Compound; Functional; Remark; Result
As adsorbed on free-standing single-layer 2H-MoS2; HSE06 hybrid DFT; a charge is only barely stable; "favored charge state with the Fermi energy at the gap centre 0.00 e; upper limit of the stable charge-state range 1 e; most negative thermodynamically stable charge -1 e"
neighbouring Nb_W + P_Se defect pair in a free-standing 2H-WSe2 monolayer; rev-vdW-DF2; -; favored charge state with the Fermi energy at the gap centre -1 e